Computed values

TASK predicts that a Se vacancy with added N near the interface of amorphous Al2O3 on monolayer WSe2 (distance to interface 1 = 1.6 Å, in 1L-WSe2) (remark: one site in one model; one charge is only metastable; includes a wider rearrangement of the stack; the same calculation in HSE06 missed its lab check) has a (+1/0) charge transition level above the VBM of monolayer WSe2 of -0.21 eV.

r²SCAN+rVV10 gives an O vacancy near the interface of an amorphous HfO2 layer on a WSe2 monolayer (4.6 Å from interface 1 in a-HfO2, coordinated by 4 Hf) (remark: one site in one model; a metastable level in HSE06; the same calculation in HSE06 missed its lab check) a (+1/0) charge transition level above the VBM of monolayer WSe2 of 1.33 eV.